With rev-vdW-DF2, we obtain for the adsorbed Ta(NH2)(HI)I2 species on the N-terminated (10-11) facet of ε-phase TaN (remark: some starts fell apart, so it may be short-lived) a Ta-N bond length of the adsorbed species of 2.14 Å and a maximum N-H bond length within the adsorbate of 1.03 Å.